Crystal & Space group & Theory & Remark & Computed gap between filled and empty bands at the mesh's k-points, which can be wider than the band gap (0 if under 0.1 eV) [eV] \\
\hline
Y$_{5}$Co$_{15}$C$_{4}$ & No. 123 & PBE & - & 0.00 \\
NaCoInF$_{6}$ & No. 150 & PBE+U & - & 2.90 \\
Ag$_{6}$Ni$_{6}$MnO$_{14}$ & No. 148 & r2SCAN & - & 0.00 \\
Sr$_{5}$Co$_{2}$MnO$_{10}$ & No. 8 & r2SCAN & - & 0.00 \\
HoMnB$_{3}$C & No. 55 & PBE & 4f levels left out & 0.00 \\
Cr$_{3}$CP & No. 63 & PBE & - & 0.00 \\
Rb$_{2}$CrO$_{3}$ & No. 64 & PBE+U & - & 1.99 \\
CsGdGeS4 & P212121 & PBE+U & - & 2.41 \\